First-principles data

Crystal, Space group, Theory, Volumetric mass density [g cm⁻³], Energy above the lowest-energy combination of other phases [meV per atom], Energy of cohesion [eV atom⁻¹], expt.
IrSbTe, P213, r2SCAN, 10.94, -89, 4.46, "density 11.2 g/cm³ (pyrite type, 298 K, ordered, X-ray density)"